A Bi atom (bonded to 3 C) of gaseous triphenylbismuth (BiPh3) (isolated-molecule calculation) was studied in r2SCAN ΔSCF on r2SCAN+rVV10 geometries (remark: its lab check passed, but lacked some of these elements; its calibration, in a metal, may not carry over), where its Bi 4f7/2 core-electron binding energy (CEBE) relative to vacuum after calibration to a single measured line equals 163.16 eV.